Compound, Space group, System, Method, Result
TiW, Cmmm, -, EAM (force field), volume 16.8 Å³ per atom
W₃MoSi₈, Cmmm, "substitutional Al impurity at the Si site (Al_Si) (next to 1 Mo, 5 Si and 4 W), 1 in every 24 substituted", PBE, substitution energy 0.07 eV
GeS₂O₆, P2₁/c, -, PBE, volume 13.7 Å³ per atom
Hf2ZrTi2N5, I4/mmm, "O substituting for N (next to 4 Hf, 1 Ti and 1 Zr), 4% O", PBE, lattice constant a 3.153 Å; lattice constant c 22.27 Å; mean distance from the doped site to its 6 nearest neighbours 2.315 Å; change in volume per atom 0.101 %